DFT results

With r²SCAN+rVV10, we obtain for MnSn2SbSe5 (Cmc21) a hole eff. mass (a direction) of 1.9 m₀, a hole mass parallel to the c-axis of 1.9 m₀ and a b-axis hole effective mass of 4.5 m₀.
Calculations on Gd3FeO6 (No. 36) with r²SCAN+U yield a hole mass parallel to the c-axis of 3.1 m₀, a b-axis hole effective mass of 10 m₀ and a hole eff. mass (a direction) of 20 m₀.
With DFT (r2SCAN), we obtain for Rb4AmF10 (No. 12) a hole mass 2° off the ab-plane normal of 17 m₀ and a b-axis hole effective mass of 45 m₀.
Calculations on InPuO4(OH)2 (No. 2) with DFT (r2SCAN) yield an effective hole mass 7° away from the [01−1] direction of 1.7 m₀, a hole band mass in a direction inclined at 14° to [100] of 4.3 m₀ and an effective hole mass 17° away from the [011] direction of 5.0 m₀.